When C15H14BrNO3 (P-1) is calculated with r2SCAN+rVV10, the electron mass (at 9° from the normal to the bc plane) is 3.8 m_e and the electron mass (at 8° from c) is 8.2 m_e.